Simulation summary

crystal & case & method & remark & result \\
\hline
atomic F adsorbed on fluorinated monoclinic HfO2(-111), with 18.3 F per nm² & surface coverage 0.76 /nm² & r2SCAN+rVV10 & not checked against measurements; the surface is metastable, as it has a lower form; a bond of the surface opens & adsorption energy E_ads (negative = exothermic) -2.05 eV; ΔE_ads relative to ½ F₂(g) -1.19 eV \\
OH⁻ + MgBr fragmentation channel in DEA to gaseous MgBr(OH) & - & CCSD(T)//ωB97X-D3(BJ) & not checked against measurements & reaction threshold energy from thermochemistry at 0 K 2.92 eV \\
diamond cubic silicon & substitutional gold atom neighboring an oxygen interstitial defect, Cs-symmetric defect, net charge -1 & PBEsol at r2SCAN's lattice & - & average distance between the defect O and its 2 neighbouring Si atoms in a supercell of 64 lattice sites sampled at a single k-point 1.633 Å \\
β-silicon nitride & yttrium replacing silicon, charge 0, spin 1/2, about Cs symmetry, nucleus: Si with 4 N at 1.73 to 1.75 Å, 3.32 Å from the atom with the most spin, mean of 4 alike & PBEsol on HSE06 geometries & the isotropic part lacks core polarization & isotropic part of the ²⁹Si hyperfine tensor 4.06 MHz; axial spin-dipolar term b of the ²⁹Si A-tensor (A∥ = a_iso + 2b) -0.36 MHz \\
disordered RuO2 layer on Ru(0001), with 3.8 OH per nm² (a model of ruthenium's native oxide) & HfCl4 adsorbed on a full inhibitor layer of acetylacetone (enol) (bound by Hacac + OH* → C5H7O2* + H2O; 2.5 per nm²), less one molecule per cell,, 1.57 nm² cell & transition-state theory on r2SCAN+rVV10 & not checked against measurements; one patch of a glass that a learned potential made; with estimated vibrations & kB T² d ln k_des/dT for molecular desorption at 250 °C 2.10 eV; log10(ν_des / s⁻¹) for desorption of the intact molecule at 250 °C 18.7; log10 of the first-order rate constant for molecular desorption in s⁻¹ at 150 °C -6.3; log10 of the first-order rate constant for molecular desorption in s⁻¹ at 250 °C -1.5; log10 of the first-order rate constant for molecular desorption in s⁻¹ at 350 °C 1.7 \\
amorphous oxide with a metal composition of In:Ga:Zn = 4:2:3 & Ga atom (neighbours O at 1.82, 1.84 and 1.86 Å; nearest metal Zn at 2.81 Å; 1.65 Å from the defect) with the most spin in its sphere at an O vacancy (charge +1; the missing O was bonded to 1 In, 1 Ga and 1 Zn; nearest metals Ga at 1.7 Å, In at 2.0 Å, Zn at 2.3 Å, In at 3.2 Å and Zn at 3.4 Å) & HSE06 on r2SCAN geometries & not checked against measurements; a learned potential made the glass; this method's Ga and In couplings were 30 to 70% too small in two measured radicals; the isotropic part lacks core polarization; this form is never the stable one in HSE06 & ⁶⁹Ga isotropic hyperfine coupling constant 1096 MHz; principal value of A(⁶⁹Ga) with the smallest magnitude 1032 MHz; principal value of A(⁶⁹Ga) with the second-largest magnitude 1035 MHz; ⁶⁹Ga hyperfine tensor eigenvalue of greatest magnitude 1222 MHz \\
reaction RuF5* + Si* → RuF4* + SiF* on Ru/Si-terminated CsCl-type RuSi(110) & - & RPBE//rev-vdW-DF2 & this method puts whole depositions too far uphill & reaction energy E_rxn, non-interacting separate adsorbates -1.33 eV \\
CO on Si-terminated tetragonal MoSi₂(112) in the presence of preadsorbed oxygen (12.1 × 10¹⁴ atoms/cm²) & 1.24 nm² of surface per periodic cell & rev-vdW-DF2 & the surface itself rearranges; the layer has a lower arrangement that the search missed; may include a further rebuilding of the surface & sum of net atomic Bader charges over the adsorbate -0.37 e; ΔΦ (after minus before adsorption) 0.12 eV; wavenumber of the stiffest harmonic adsorbate mode 1925 cm^-1 \\